r²SCAN0 gives wurtzite cadmium sulfide a G_iso of 18.0 GPa, an aggregate Young's modulus of 49.4 GPa, a ν_iso of 0.371, an elastic tensor component C11 of 89.6 GPa, an elastic tensor component C12 of 54.8 GPa and an elastic tensor component C13 of 47.6 GPa. In the lab, it shows a shear modulus of 15 GPa, a Young's modulus of 41 GPa (polycrystal, 298 K), a Poisson's ratio of 0.38 (hexagonal, 293 K, polycrystal average from single-crystal data), a C11 of 85.65 GPa (hexagonal, single crystal, 298 K), a C12 of 54 GPa (greenockite, single crystal, 298 K) and a C13 of 48 GPa (greenockite, single crystal).